DFT results

Crystal, Case, Method, Remark, Result
bare Ru(0001), "reaction Ru(EtCp)(NC4H4) → Ru(EtCp)* + NC4H4* (Ru(EtCp)(NC4H4) = (ethylcyclopentadienyl)(pyrrolyl)ruthenium) at a full inhibitor layer of bis(dimethylamino)dimethylsilane (bound by SiMe2(NMe2)2 → SiC6H17N2* + ½ H2; 1.9 per nm²), less one molecule per cell,, 1.57 nm² cell", optB88-vdW//r2SCAN+rVV10, not checked against measurements; an unconfirmed saddle, "transition-state energy relative to the separated reactants -0.20 eV; Ea from the adsorbed state 1.37 eV; ΔETS, inhibited minus uninhibited surface, each at its best site 2.95 eV"
amorphous SiO2 with 4.1 OH per 100 Å² of surface, "reaction O-H* + MoCl5 → O-MoCl4* + HCl at a full inhibitor layer of benzotriazole (bound by benzotriazole + OH* → C6H4N3* + H2O; 2.1 per nm²), 1.45 nm² cell", r2SCAN+rVV10, not checked against measurements; one patch of a glass that a learned potential made; the slab has a lower form, "transition-state energy relative to the separated reactants -0.03 eV; Ea from the adsorbed state 0.94 eV; ΔETS, inhibited minus uninhibited surface, each at its best site 0.39 eV; E(adsorbed products) − E(separated reactants) -0.25 eV; reaction energy between isolated reactants and isolated products -0.23 eV"
a-Si3N4 with 4.3 NH2/nm² and 4.3 NH/nm², "reaction Ru(dmbd)(CO)3 → Ru(dmbd)(CO)2* + CO (Ru(dmbd)(CO)3 = tricarbonyl(2,3-dimethylbutadiene)ruthenium) at a full inhibitor layer of acetic acid (bound by AcOH + NH2* → C2H3O2* + NH3; 4.3 per nm²), 1.16 nm² cell", HSE06-D3(BJ)//r2SCAN+rVV10, not checked against measurements; a spectator ligand has slipped on or left its metal; its edge-sharing tetrahedra may be unusually reactive; one patch of a glass that a learned potential made; the slab has a lower form, "transition-state energy relative to the separated reactants 2.02 eV; Ea from the adsorbed state 2.73 eV; ΔETS, inhibited minus uninhibited surface, each at its best site 0.98 eV; E(adsorbed products) − E(separated reactants) 1.81 eV"